{"compound": "boron nitride", "system": "2D form, in-plane strain: +1%, biaxial", "method": "PBEsol", "energy relative to the unstrained structure [meV atom⁻¹]": 5.779, "avg. in-plane σ2D (tension > 0) [N/m]": 3.433}
{"compound": "Cd2STe", "space_group": "P-4m2", "system": "(110) in-plane biaxial strain of +1.5%", "method": "PBE", "energy relative to the unstrained structure [meV atom⁻¹]": 1.517, "mean in-plane stress σ∥ (positive = tensile) [GPa]": 0.609}
{"compound": "LaAu", "space_group": "Cmcm", "system": "shear strain of +2.25% between the [100] and [001] directions", "method": "PET-OMAD-S (machine-learned potential)", "remark": "doubtful: it relaxed to a cell whose proportions differ from the given one's by over 8%", "energy relative to the unstrained structure [meV atom⁻¹]": 0.940, "shearing stress [GPa]": 0.494}
{"compound": "CuGa2SiN4", "space_group": "P-6m2", "system": "(0001) in-plane biaxial strain of +2.25%", "method": "MACE-MPA-0 (machine-learned potential)", "energy relative to the unstrained structure [meV atom⁻¹]": 13.61, "mean in-plane stress σ∥ (positive = tensile) [GPa]": 8.739}
{"compound": "tin(IV) sulfide", "space_group": "I4/m", "system": "under uniaxial strain of -0.75% in the [001] direction", "method": "SevenNet-0 (machine-learned potential)", "energy relative to the unstrained structure [meV atom⁻¹]": 0.220, "axial stress under uniaxial loading (tensile positive) [GPa]": -0.337}
{"compound": "Zn2HfSnO6", "space_group": "R3", "system": "ε_biax = +1.6% in the (10-10) plane, all other strains zero", "method": "PBE", "energy relative to the unstrained structure [meV atom⁻¹]": 4.663, "mean in-plane stress σ∥ (positive = tensile) [GPa]": 4.243}
{"compound": "In3Ga3NAs5", "space_group": "Pm", "system": "under uniaxial strain of -1.6% in the [001] direction", "method": "PET-OMat-S (machine-learned potential)", "energy relative to the unstrained structure [meV atom⁻¹]": 2.056, "axial stress under uniaxial loading (tensile positive) [GPa]": -1.720}
{"compound": "ScHfFe4", "space_group": "F-43m", "system": "ε_biax = +3% in the (110) plane, all other strains zero", "method": "PET-OMat-S (machine-learned potential)", "energy relative to the unstrained structure [meV atom⁻¹]": 24.47, "mean in-plane stress σ∥ (positive = tensile) [GPa]": 9.540}
{"compound": "CuGaW2O8", "space_group": "P2", "system": "+2.25% shear strain between [001] and [010]", "method": "PET-MAD-S 1.6 (machine-learned potential)", "energy relative to the unstrained structure [meV atom⁻¹]": 0.963, "shearing stress [GPa]": 1.343}
{"compound": "InGaAl2P4", "space_group": "Cm", "system": "-1.5% biaxial strain in the (001) plane", "method": "PET-OMat-S (machine-learned potential)", "energy relative to the unstrained structure [meV atom⁻¹]": 4.094, "mean in-plane stress σ∥ (positive = tensile) [GPa]": -2.042}
{"compound": "SnSiGe2", "space_group": "P3m1", "system": "+3% uniaxial strain along [11-20], other dimensions held", "method": "GFN1-xTB (tight binding)", "energy relative to the unstrained structure [meV atom⁻¹]": 6.480, "axial stress under uniaxial loading (tensile positive) [GPa]": 2.635}
{"compound": "Pd2CoNiO4", "space_group": "P2/m", "system": "under uniaxial strain of -1.5% in the [001] direction", "method": "PET-OMat-S (machine-learned potential)", "energy relative to the unstrained structure [meV atom⁻¹]": 2.486, "axial stress under uniaxial loading (tensile positive) [GPa]": -4.791}
{"compound": "In4S5Se", "space_group": "C2", "system": "+1% axial strain along [100] at fixed cross-section", "method": "LDA", "energy relative to the unstrained structure [meV atom⁻¹]": 0.848, "axial stress under uniaxial loading (tensile positive) [GPa]": 1.226}
{"compound": "W2Se3Te", "space_group": "P3m1", "system": "(0001) in-plane biaxial strain of +2%", "method": "PET-OMat-S+D3(BJ) (machine-learned potential)", "energy relative to the unstrained structure [meV atom⁻¹]": 10.41, "mean in-plane stress σ∥ (positive = tensile) [GPa]": 3.857}
{"compound": "hexagonal BaTiO3", "space_group": "P63/mmc", "system": "+1% uniaxial strain along [0001]", "method": "rigid-ion Morse (force field)", "energy relative to the unstrained structure [meV atom⁻¹]": 1.174, "axial stress under uniaxial loading (tensile positive) [GPa]": 2.813}
{"compound": "ThGeSe", "space_group": "I4/mmm", "system": "under uniaxial strain of +1.2% in the [100] direction", "method": "r²SCAN", "energy relative to the unstrained structure [meV atom⁻¹]": 1.441, "axial stress under uniaxial loading (tensile positive) [GPa]": 1.607}
{"compound": "Mg2CdZn3O6", "space_group": "P3m1", "system": "+2% biaxial strain in the (0001) plane", "method": "MACE-MPA-0 (machine-learned potential)", "energy relative to the unstrained structure [meV atom⁻¹]": 5.029, "mean in-plane stress σ∥ (positive = tensile) [GPa]": 2.994}
{"compound": "alpha-quartz SiO2", "space_group": "P3121", "system": "+2.4% biaxial strain in the (0001) plane", "method": "PW91", "energy relative to the unstrained structure [meV atom⁻¹]": 3.445, "mean in-plane stress σ∥ (positive = tensile) [GPa]": 1.704}
{"compound": "Ga6N5P", "space_group": "Cm", "system": "under uniaxial strain of +1.5% in the [010] direction", "method": "PBEsol", "energy relative to the unstrained structure [meV atom⁻¹]": 2.076, "axial stress under uniaxial loading (tensile positive) [GPa]": 3.500}
{"compound": "CoNiAl", "space_group": "P3m1", "system": "(10-10) in-plane biaxial strain of -1.5%", "method": "PBEsol", "remark": "doubtful", "energy relative to the unstrained structure [meV atom⁻¹]": 4.976}
{"compound": "SrNbO3", "space_group": "P4/mbm", "system": "under uniaxial strain of +0.8% in the [001] direction", "method": "PET-OMat-S (machine-learned potential)", "energy relative to the unstrained structure [meV atom⁻¹]": 0.639, "axial stress under uniaxial loading (tensile positive) [GPa]": 1.930}
{"compound": "gold monobromide", "space_group": "P42/ncm", "system": "under uniaxial strain of -1.5% in the [100] direction", "method": "vdW-DF-cx", "energy relative to the unstrained structure [meV atom⁻¹]": 0.076, "axial stress under uniaxial loading (tensile positive) [GPa]": -0.065}
{"compound": "WMo2Si6", "space_group": "C222", "system": "under uniaxial strain of -4.5% in the [010] direction", "method": "PET-OMAD-S (machine-learned potential)", "energy relative to the unstrained structure [meV atom⁻¹]": 33.22, "axial stress under uniaxial loading (tensile positive) [GPa]": -19.32}
{"compound": "CoCu", "space_group": "C2/m", "system": "under uniaxial strain of +1.6% in the [100] direction", "method": "MEAM (force field)", "energy relative to the unstrained structure [meV atom⁻¹]": 1.642, "axial stress under uniaxial loading (tensile positive) [GPa]": 2.715}